We ran PBEsol on Y3Co2Ga (space group P4/mmm) (remark: doubtful) and found that its net magnetic moment μ is 0.15 μB/atom.

When PdGeS<sub>4</sub> (space group P2/m, No. 10) is calculated with vdW-DF-cx, the formation energy from the elements is -0.44 eV per atom.

We ran LDA on TiTaCu (space group P4/nmm, No. 129) (remark: doubtful: it includes the strain energy of another functional's geometry) and found that its formation energy from the elements is -0.06 eV per atom.

When Pd<sub>4</sub>Zn<sub>2</sub>CdSn (space group P4/mmm, No. 123) is calculated with PET-OMAD-S (machine-learned potential) (remark: doubtful: it relaxed to a cell whose proportions differ from the given one's by over 8%; without LO-TO splitting), the maximum zone-center phonon frequency (no LO-TO splitting) is 197 cm^-1.